r2SCAN predicts that the NbZn2Ga (011) surface (Cmcm, orthorhombic) has a γ_surf of 1.41 J/m2.
r2SCAN predicts that the La4O3N (110) surface (Pm-3m, cubic) has a WF of 2.34 eV.
r2SCAN+U predicts that HfTiO4 (I41/amd, tetragonal) has a theoretical smallest direct gap of 4.19 eV.
HSE06 predicts that IrBeB (Pnma, orthorhombic) has a cell volume per atom of 9.9 Å^3/atom.